cubic CdSe(110)/tetragonal MgF₂(110) junction by r2SCAN+rVV10 with HSE06 band edges → valence band offset of CdSe with respect to MgF₂ 5.22 eV, conduction band offset of CdSe with respect to MgF₂ -3.02 eV
cubic GaAs(100)/tetragonal MgF₂(100) junction by r2SCAN+rVV10 with HSE06 band edges → valence band offset of GaAs with respect to MgF₂ 6.77 eV, conduction band offset of GaAs with respect to MgF₂ -1.55 eV
Pnma CaSnO3(010) on F-43m ZnSe(100), fit 2 by r2SCAN+rVV10 with HSE06 band edges → valence band offset of CaSnO₃ with respect to ZnSe -1.90 eV, conduction band offset of CaSnO₃ with respect to ZnSe -0.0371 eV
orthorhombic SiSe₂(100)/hexagonal MoS₂(0001) junction by r2SCAN+rVV10 with HSE06 band edges → valence band offset of SiSe₂ with respect to MoS₂ -0.579 eV, conduction band offset of SiSe₂ with respect to MoS₂ 0.631 eV
cubic ZrO₂(110)/cubic CdTe(110) junction by r2SCAN+rVV10 with HSE06 band edges → valence band offset of ZrO₂ with respect to CdTe -2.73 eV, conduction band offset of ZrO₂ with respect to CdTe 0.976 eV
cubic SrO(100)/4H SiC(112̄0) junction by r2SCAN+rVV10 with HSE06 band edges → valence band offset of SrO with respect to SiC -3.70 eV, conduction band offset of SrO with respect to SiC -2.07 eV
half-Heusler YNiSb(110)/orthorhombic MoO₃(100) junction by r2SCAN+rVV10 with HSE06 band edges → valence band offset of YNiSb with respect to MoO₃ 3.01 eV, conduction band offset of YNiSb with respect to MoO₃ 0.210 eV
tetragonal CdZnTe₂(112) [zincblende (110)]/monoclinic AlNbO₄(001) junction, coincidence cell 2 by r2SCAN+rVV10 with HSE06 band edges → valence band offset of CdZnTe₂ with respect to AlNbO₄ 3.49 eV, conduction band offset of CdZnTe₂ with respect to AlNbO₄ -0.0937 eV
Pnnm CaBr2(010) on Fm-3m MgO(100) by r2SCAN+rVV10 with HSE06 band edges → valence band offset of CaBr₂ with respect to MgO -1.76 eV, conduction band offset of CaBr₂ with respect to MgO -2.57 eV
P-3m1 CaZn2As2(0001) on F-43m InP(111)A, fit 2 by r2SCAN+rVV10 with HSE06 band edges → valence band offset of CaZn₂As₂ with respect to InP 0.781 eV, conduction band offset of CaZn₂As₂ with respect to InP 0.613 eV
cubic ScNiSb(110)/cubic Si(110) junction, coincidence cell 2 by r2SCAN+rVV10 with HSE06 band edges → valence band offset of ScNiSb with respect to Si 0.288 eV, conduction band offset of ScNiSb with respect to Si -0.468 eV
cubic antiperovskite Sr₃BiN(110)/tetragonal NiSi₃P₄(102) junction by r2SCAN+rVV10 with HSE06 band edges → valence band offset of Sr₃BiN with respect to NiSi₃P₄ 0.467 eV, conduction band offset of Sr₃BiN with respect to NiSi₃P₄ 0.279 eV
cubic PbTe(110)/tetragonal CuInSe₂(110) junction by r2SCAN+rVV10 with HSE06 band edges → valence band offset of PbTe with respect to CuInSe₂ -0.142 eV, conduction band offset of PbTe with respect to CuInSe₂ -0.498 eV
tetragonal SnO(001)/orthorhombic SrSnO₃(010) junction by r2SCAN+rVV10 with HSE06 band edges → valence band offset of SnO with respect to SrSnO₃ 3.07 eV, conduction band offset of SnO with respect to SrSnO₃ -0.258 eV
cubic SrSe(100)/cubic BeSe(110) junction by r2SCAN+rVV10 with HSE06 band edges → valence band offset of SrSe with respect to BeSe 0.831 eV, conduction band offset of SrSe with respect to BeSe 0.435 eV
I41/a BaMoO4(112) on R3m Sb2TeSe2(0001) by r2SCAN+rVV10 with HSE06 band edges → valence band offset of BaMoO₄ with respect to Sb₂TeSe₂ -2.97 eV, conduction band offset of BaMoO₄ with respect to Sb₂TeSe₂ 2.05 eV